First-principles data

At the r2SCAN+rVV10 level, the ligand transfer F* + Ga(NMe2)3 → NMe2* + GaF(NMe2)2, which hands NMe2 to the added Al atom (originally bonded to 5 F) on α-AlF3(01-12) with a single AlF3 ad-unit (lateral cell area of 1.92 nm²) shows a zero-point correction to the adsorption energy before reaction of -0.02 eV.

At the r2SCAN+rVV10 level, the reaction O-BH2* + O3 → O-BH(OOOH)* (oxidant's insertion; following O-H* + BH3 → O-BH2* + H2; the grafted B is bonded to one O of the surface) on α-cristobalite SiO2(101) with 4.9 Q3 silanols (single Si-OH) per nm² (1.63 nm² slab cell) shows a zero-point correction to the adsorption energy before reaction of 0.03 eV and a zero-point correction to the reaction energy (from the separated reactants to the product) of 0.20 eV.

At the r2SCAN+rVV10 level, the reaction O-H* + BCl3 → O-BCl2* + HCl (first ligand exchange) on hydroxylated wurtzite ZnO (10-10) with terminal OH, bridging OH and H2O densities of 3.0, 3.0 and 3.0 nm⁻² respectively (1.34 nm² slab cell) (remark: other bonds change too) shows a zero-point correction to the adsorption energy before reaction of 0.02 eV and a zero-point correction to the reaction energy (from the separated reactants to the separated products) of -0.11 eV.

According to r2SCAN+rVV10, the reaction SiH2(g) + H* → SiH3* (insertion in a surface bond) at a surface In atom on hydrogen-covered InN(0001) (0.75 ML H coverage, 1.30 nm² surface cell) (remark: a structure isn't fully relaxed) has a zero-point correction to the adsorption energy before reaction of 0.14 eV.